First-principles data

- bare TiN(100), surface Ti atom (bonded to H and 5 N; 0.1 Å below the adsorbate-free surface's top heavy atom; one of 3 alike) beside the adsorbed product of the step SiH3* → SiH2* + H* (earlier: SiH3(NiPr2) dissociates at its bond to NiPr2), coverage 0.86 per nm²: PBEsol ΔSCF on r2SCAN+rVV10 geometries (remark: its lab check passed, but had no case like this; the product may have lower forms) Ti 2p3/2 core-level shift with respect to the substrate line 0.03 eV